Compound, Case, Theory, Remark, Barrier height referenced to the adsorbed state [eV], E_TS relative to separated reactants [eV], Backward barrier from the adsorbed products [eV]
β-Si3N4(0001) with 6.0 NH2 and 6.0 NH per nm², "reaction N-H* + CoCp(CO)2 → N-Co(CO)2* + CpH (first ligand exchange), 1.50 nm² cell", HSE06-D3(BJ)//r2SCAN+rVV10, r2SCAN+rVV10 missed its lab check on barriers, 2.33, 1.75, 0.33